First-principles data

Calculations on Cd12Zn4Se15S (R3m, No. 160) with HSE06 yield a computed band gap with spin-orbit coupling of 1.60 eV.
Calculations on Ga24Ge5O46(CO2) (P2/m, No. 10) with r2SCANh yield a computed band gap with spin-orbit coupling of 3.21 eV, a density of 5.57 g/cm³ and an energy above competing phases of 69 meV/atom.